Calculated properties

platinum (Pt) / PBEsol / Drude plasma energy (mean over directions): 8.882 eV / resistivity times mean free path, ρλ (mean over directions): 3.453 10⁻¹⁶ Ω m² [lab value: plasma energy 5.1 eV]
L10 PdPt in P4/mmm / PBE / Drude plasma energy (mean over directions): 7.369 eV / Drude plasma energy (in the basal plane): 7.510 eV / Drude plasma energy (along c): 7.080 eV / resistivity times mean free path, ρλ (mean over directions): 4.267 10⁻¹⁶ Ω m² / resistivity times mean free path, ρλ (in the basal plane): 4.159 10⁻¹⁶ Ω m² / resistivity times mean free path, ρλ (along c): 4.501 10⁻¹⁶ Ω m²